Calculated properties

RPBE//rev-vdW-DF2 run on net deposition reaction MoBr₄(g) + 10/3 SiH₃N(CH₃)₂(g) = MoSi₂(s) + 4/3 SiBr₃N(CH₃)₂(g) + 2 CH₃NCH₂(g) + 6 H₂(g) (remark: this method missed its lab check, putting depositions too far uphill) finished: electronic energy of reaction = -0.92 eV, thermodynamic driving force as ΔG of reaction at 200 °C, each gas at 1 bar = -3.89 eV, thermodynamic driving force as ΔG of reaction at 300 °C, each gas at 1 bar = -4.41 eV, thermodynamic driving force as ΔG of reaction at 400 °C, each gas at 1 bar = -4.94 eV
r2SCAN run on RhSi in Pnma, interstitial He, most stable site, He next to 4 Si and 5 Rh finished: energy quantum of the softest of the three localised helium vibrations with the host held fixed = 74 meV, intermediate ħω of the three localized He modes in a rigid host lattice = 89 meV, vibrational quantum hν of He in a rigid host (stiffest of three modes) = 98 meV
r2SCAN run on amorphous In-Zn oxide (In:Zn = 1:1), In atom (bonded to 6 O; 3.35 Å from the defect) at an O vacancy with one H 2.2 Å away (charge -1; as H on metal; the missing O was bonded to 2 In and 1 Zn; the metals nearest to the vacant site are In at 1.6 Å, In at 1.8 Å, Zn at 2.3 Å, In at 3.2 Å and In at 3.3 Å) (remark: such values missed their lab check, which had only other elements; a learned potential made the glass; the structure isn't a minimum in HSE06; it may ionize in a larger cell; metals trap two of the electrons, and in HSE06 such forms are almost never as stable as charge +1) finished: C_Q (e²qQ/h) of ¹¹⁵In = -164 MHz, quadrupolar asymmetry parameter ηQ = 0.71
PBEsol on HSE06 geometries run on GeO₂/Ge(001) (model 2), O dangling bond (backed by one Ge) (charge -1; 4.4 Å into the amorphous GeO2 from the interface; nearest its centre are O at 0.0 Å, Ge at 1.7 Å and Ge at 1.9 Å) in a stack (remark: atoms' shifts narrowly missed their lab check; one small model of the interface) finished: defect-induced initial-state ΔEB(O 1s) for one atom at a distance of 2.8 Å from the defect center = -0.49 eV, defect-induced initial-state ΔEB(O 1s) for one atom at a distance of 2.9 Å from the defect center = -0.40 eV, defect-induced O 1s BE shift without final-state effects (one atom 3.0 Å from the defect center, lower signed value of the 2 site types there) = -1.11 eV, initial-state O 1s core-electron binding energy shift (ΔCEBE) induced by the defect on one atom lying 3.0 Å from its centre, the higher in value of 2 classes at that radius = -0.41 eV, defect-induced initial-state O 1s binding-energy shift averaged over 2 atoms 3.1 Å from the defect center = -0.54 eV, defect-induced initial-state O 1s binding-energy shift averaged over 2 atoms 3.5 Å from the defect center = -0.29 eV
TASK on r2SCAN geometries run on bulk AlP (F-43m) in which S substitutes for 6.25% of the P (N_S = 1.5×10²¹ cm⁻³), neutral dopants in a periodic supercell, undoped r2SCAN lattice parameters, without SOC (remark: not checked against measurements) finished: root-mean-square matrix element for electron scattering by dopants, multiplied by the cell volume, at wavevector transfer 1.15 Å⁻¹ and 0.00 eV from the band edge = 49 eV Å³
ωB97M-V/SMD//B3LYP-D4 run on the first transition state in the aqueous cleavage of the Si-Si bond of SiH2(NH2)-SiH3 (a cluster model of silicon-rich nitride) by HF, 3 further explicit waters, etchant at 1 mol/L, associative path; at this point: Si-F forms finished: Wiberg index of the scissile Si–Si bond to the leaving group = 0.99, IAO atomic charge at the Si centre = 0.77 e, IAO-derived partial atomic charge on the Si being displaced = 0.41 e, WBI of the forming Si–F bond = 0.14
r2SCAN run on amorphous ternary oxide containing gallium and zinc in a mole ratio of 1 to 1, Zn atom (with a share of the trapped electrons; neighbours O at 1.94 and 1.98 Å; nearest metal Zn at 2.58 Å; 2.56 Å from the defect) at an O vacancy holding one H (charge -1; as H on metal; the missing O was bonded to 1 Ga and 3 Zn; nearest metals Ga at 1.8 Å, Zn at 2.6 Å, Zn at 2.6 Å, Zn at 2.7 Å and Ga at 2.8 Å) (remark: a learned potential made the glass; metals trap two of the electrons; includes a lasting rearrangement of the glass) finished: number of s electrons gained within the atom's sphere on introducing the defect = 0.08
ωB97X-D3(BJ) run on gaseous LaH(iPr)2⁻, doublet, rearranged, anion of: hydridodiisopropyllanthanum finished: ZPE = 5.046 eV
LAK + Landauer transport run on P at the Σ7 (0001) twist grain boundary in hcp Ru, substituting for Ru, 2.26 solute atoms per nm² (remark: the same calculation in r2SCAN missed its lab check on pure metals' clean boundaries; may not be converged) finished: RA_doped − RA_clean = 0.019 fΩ m², resistance-area product = 0.653 fΩ m², R̄ = 52.5 %, conductance per area from the Landauer formula = 0.8045 ×10¹⁵ S/m²
ωB97M-V/SMD//B3LYP-D4 run on aqueous etch step in which F⁻ breaks the Si-O bond of Si(OH)₃-OH, 2 extra explicit H2O, [etchant] = 1 M, associative pathway (remark: this method missed its lab check; the change with temperature is unreliable) finished: Gibbs free energy barrier at 80 °C (largest rise from the reactants or any preceding minimum) = 73.0 kJ mol⁻¹, log10 of the Eyring rate constant per bond (s⁻¹) at 80 °C and 1 M etchant = 2.1
HSE06-D3(BJ)//r2SCAN+rVV10 with a CCSD(T) cluster correction run on chlorine-terminated Si(001)-2×1 surface, reaction P(SiH3)3(g) + Cl* → P(SiH3)2* + SiH3Cl(g) (exchange with a surface group; the two bonds swap partners) at a surface Si atom, simulation cell of area 2.36 nm² (remark: not checked against measurements; includes a rearrangement after desorption) finished: largest energy rise from any state to any later state along the reaction coordinate, including product desorption = 1.37 eV
rev-vdW-DF2 run on reaction (Cp)* → CHCHCHCHCH* on Si-terminated Mo5Si3(110) (remark: not checked against measurements) finished: ΔE_rxn (species adsorbed separately) = -0.35 eV
B3LYP-D4/C-PCM run on the transition state in the aqueous oxidation of the Si-H bond of SiH-H on an edge of a ten-atom cage cut from silicon and capped with H, as on a (100) face (a cluster model of silicon) by H2O2 with HF, 3 further explicit waters, etchant at 1 mol/L, its parts already together, one-step oxidation; at this point: Si-O forms, H-O forms, Si-H breaks, O-O breaks and 4 H transfers finished: internuclear distance of the scissile Si–H bond to the leaving group = 1.543 angstrom, absolute value of the imaginary frequency = 519 1/cm, incipient Si–O bond length = 1.884 angstrom, angle θ between the incipient bond and the bond to the leaving group (LG) = 63 °
PBEsol on rescaled r2SCAN geometries (VASP) run on InP (indium phosphide) in F4̄3m, No. 216, Fe solute atom at an In lattice site, coherent TB on (111),, rotation twin, charge state 0, relative to the same site in the bulk (remark: not checked against measurements) finished: site energy at 1.3 Å from the fault center toward the anion face (hexagonal stacking) = -0.008 eV, E_site at d = 2.1 Å from the fault center (cation-face side, cubic layer) = 0.007 eV
DD-r2SCAN run on α-alumina in R3̄c, No. 167, germanium–silicon defect pair (Ge_{Al}–Si_{Al}), ground-state structure at each charge state q (remark: the pair may not be bound; its two charges lie on unlike sites or axes; not checked against measurements) finished: ε(2+/0) − Ev = 6.56 eV, ∂(ε(+2/0) − E_VBM)/∂P = 27 meV/GPa, pressure coefficient of the depth of the (+2/0) charge transition level below the conduction band edge = 23 meV/GPa
r2SCAN run on Ru migration along the Σ5 (310)[001] symmetric tilt grain boundary in fcc Cu (remark: this method missed its lab check) finished: Em(Ru_Cu–V_Cu) along [001] = 1.00 eV, Em(Ru_Cu–V_Cu) along [13̄0] = 1.25 eV, activation energy for migration of the Ru interstitial or interstitialcy along [001] = 1.08 eV